Simulation summary

RPBE//rev-vdW-DF2 run on surface reaction AlI3* → AlI2* + I* over NiAl(110) (Al/Ni termination) at a Me-amd coverage of 3.0 per nm², 1.64 nm² cell, Me-amd: N,N'-dimethylacetamidinate (remark: a pose with a barely broken bond is lower; an adsorbed state may be short-lived; it may split as it lands; no saddle, as the path falls straight to the products; the reactant is unbound in this method, so this means little) finished: Ea along the proposed path (from the adsorbed reactant) = 2.97 eV
r²SCAN+rVV10 run on bare InAs(110), etch step *AsH + HF(g) → F (on 1 In) + *AsH-H (HF splitting its H-F bond; once the site has reacted with 1 HF), 1.57 nm² cell (remark: not checked against measurements) finished: adsorption energy ΔE_ads of the unreacted species (more negative = more strongly bound) = -1.20 eV
r²SCAN+rVV10 run on amorphous InGaZnO4 with 6.9 OH per nm², band of the O-H stretch of OH bonded to Al and Zn (one mode per cell) at the reacting site after the step O-AlCl2* + H2O → O-AlCl(OH)* + HCl (earlier: AlCl3 monomer binds at O-H and loses Cl as HCl), 1.2 nm² cell (remark: such values missed their lab check in r2SCAN+rVV10; one small patch, and a learned potential made the glass; noisy force constants; the product may have lower forms) finished: harmonic vibrational frequency = 3810 cm-1, Morse-estimated fundamental ν01 = 3622 cm-1, vibrational wavenumber in the harmonic approximation with hydrogen exchanged for deuterium = 2774 cm-1
RPBE at r²SCAN's lattice run on alpha-GaN, (Mn(Ga)–Li(Ga)) defect complex, charge -2, Cs symmetry finished: mean separation of the defect's lithium atom from 3 neighbouring nitrogen atoms = 1.993 Å
non-spin-polarized r²SCAN+rVV10//rev-vdW-DF2 run on reaction SiBrI2* → SiBrI* + I* on C54-TiSi2(131) (remark: the same calculation in rev-vdW-DF2 missed its lab check; these minima needn't be the lowest) finished: forward activation energy from the local minimum immediately preceding the transition state = 0.047 eV, reverse activation energy relative to the adjacent product-side local minimum = 0.350 eV
harmonic transition-state theory on optB88-vdW//rev-vdW-DF2 run on elementary step RuH(PF3)2* → Ru(PF3)2* + H* at the Al/Ru-terminated (110) surface of RuAl (remark: the same calculation in rev-vdW-DF2 missed its lab check on barriers; a pose with a barely broken bond is lower; the saddle has no imaginary mode on a rigid slab) finished: log10 kb (s⁻¹ per site, unit coverages) at 300 °C = 9.8
optB88-vdW//rev-vdW-DF2 run on N2H4 adsorbed on Rh(111) precovered with 3.0 PF3 per nm², 1.01 nm² cell (remark: the same calculation in rev-vdW-DF2 missed its lab check on clean surfaces) finished: adsorption energy E_ads (negative = bound) = -1.82 eV, weakening of adsorption relative to the clean surface (positive if weaker) = -0.30 eV
harmonic transition-state theory on optB88-vdW//rev-vdW-DF2 run on reaction Ir(C2H4)2(acac)* → Ir(CH3C(O)CC(CH3)O)(C2H4)2* + H* on Ir(211) precovered with 4.4 Al per nm², 1.82 nm² cell, acac: acetylacetonate (remark: the same calculation in rev-vdW-DF2 missed its lab check on clean surfaces' barriers; an adsorbed state may be short-lived; the barrier may be far too high, as the path may not begin at the reactant's lowest pose; may be too fast, as any rise to the separated fragments isn't counted) finished: log10 k_fwd (s⁻¹) at 200 °C = 9.6, log10 k_fwd (s⁻¹) at 300 °C = 10.4, log10 k_fwd (s⁻¹) at 400 °C = 11.0
B3LYP-D4/C-PCM run on second transition state in the aqueous cleavage of the Si-N bond of SiF3-NHSiH3 (a cluster model of silicon nitride) by acid hydrolysis with H3O⁺, 2 further explicit waters, etchant at 1 mol/L, associative path; at this point: H transfer finished: silicon–nitrogen separation along the bond to the leaving group = 1.770 Å, imaginary frequency (absolute value) = 867 cm-1
DFT (r2SCAN) run on anatase TiO2 (I41/amd, tetragonal), point defect Gd(Ti) finished: d_min(Gd–O), q = +2 = 2.11 Å, displacement of Gd from the lattice site in charge state +2 = 0.18 Å, d_min(Gd–O), q = +1 = 2.15 Å, displacement of Gd from the lattice site in charge state +1 = 0.13 Å
ωB97X-D3(BJ) run on transition state of the gas-phase reaction Mo(N(CH3)2)4 + C6H5OH → Mo(OC6H5)(N(CH3)2)3 + HN(CH3)2, singlet path; second reactant: a molecular model of a phenolic hydroxyl; surface modeled: an oxidised carbon mask, or a resist finished: bond-breaking Mo···N distance = 2.08 Å, Mayer bond order (MBO) of the Mo–N bond being broken = 0.70, bond-breaking H···O distance = 1.17 Å, Mayer bond order (MBO) of the H–O bond being broken = 0.55, length of the developing molybdenum–oxygen bond = 2.52 Å, forming-bond Mo-O Mayer BO = 0.25
r²SCAN+rVV10 run on polar Pca2₁ phase of ZrO2 with 6.25 cat.% Nb and N on 3.12% of anion sites, stress-free, one quasi-random Zr30Nb2O62N2 cell, uniform polarization reversal through the tetragonal structure finished: volume per cation site (TS) = 33.89 Å^3, computed band gap (at the transition state) = 3.62 eV